Sn4Ga3MgSr2 in P-4m2 was studied in r²SCAN, where its C11 equals 59.0 GPa, its C12 equals 49.4 GPa, its C13 equals 32.8 GPa, its C33 equals 66.1 GPa, its C44 equals 21.0 GPa and its C66 equals 7.8 GPa.
InZr4N2 in Cmcm was studied in r²SCAN, where its C44 equals 88.1 GPa, its C55 equals 111 GPa and its C66 equals 126 GPa.
Within r²SCAN, NaNpO4H2 in P2_12_12_1 is found to have a C11 of 68.6 GPa, a C12 of 38.8 GPa, a C13 of 49.7 GPa, a C22 of 132 GPa, a C23 of 24.3 GPa and a C33 of 78.9 GPa.
Within r²SCAN, CsAgN2O6 in C2/m is found to have a C44 of 7.3 GPa, a C55 of 2.4 GPa, a C66 of 5.0 GPa, a C15 of 4.0 GPa, a C25 of 1.1 GPa and a C35 of 1.8 GPa.
Within r²SCAN, Sc6O2N in R-3 is found to have a C15 of 1.4 GPa.
Ca2As3 in P2/c was studied in r²SCAN, where its C11 equals 80.6 GPa, its C12 equals 36.6 GPa, its C13 equals 21.3 GPa, its C22 equals 87.1 GPa, its C23 equals 21.9 GPa and its C33 equals 87.1 GPa.
Within r²SCAN, InScAg2O4 in P-3m1 is found to have a C11 of 198 GPa, a C12 of 72.6 GPa, a C13 of 86.1 GPa, a C33 of 340 GPa, a C44 of 10.2 GPa and a C14 of -0.1 GPa.
Within r²SCAN, Al2PdCa in Cmcm is found to have a C44 of 32.4 GPa, a C55 of 67.2 GPa and a C66 of 36.3 GPa.